Formula; Symmetry; System; Method; Remark; Energy relative to the R-3c phase [meV atom⁻¹]
cubic perovskite LaNiO₃; -; -; LAK; doubtful: it includes the strain energy of another functional's geometry; 19.59
N (nitrogen); P6₃/mmc, No. 194; -; r2SCAN+D3(BJ); -; 8.49
CSe₂ (carbon diselenide); P-3m1, No. 164; -; HSE; doubtful: it includes the strain energy of another functional's geometry; 880.6
RbPbCl₃ (rubidium lead trichloride); I4/mcm, No. 140; -; WC; -; -0.96
Ni₃C (nickel carbide); P6₃22, No. 182; -; vdW-DF-cx; doubtful: it includes the strain energy of another functional's geometry; 1.92
CO₂ (carbon dioxide); Cmce, No. 64; -; rev-vdW-DF2; -; -2.04
CaIrO3-type gallium oxide; -; -; MACE-MPA-0 (machine-learned potential); -; 238.0
silver fluoride Ag₂F₃; R-3c, No. 167; relaxed from R-3; PET-MAD-S 1.6 (machine-learned potential); -; 0.00